| Crystal | System | Method | Remark | Solution energy (taking up monoclinic ZrO2 and giving off fluorite CeO2) [eV per Zr] | Unsigned change in vacuum-level step relative to the undoped film [eV] |
|---|---|---|---|---|---|
| free-standing fluorite-type CeO2 (Fm-3m) nanosheet with (111) faces and 6 cation layers | 1×2 cell, bare, 1 Zr_Ce per 102 Å² cell, dopants in the middle layers | r²SCAN on r²SCAN+rVV10 geometries | not checked against measurements | 0.596 | 0.00 |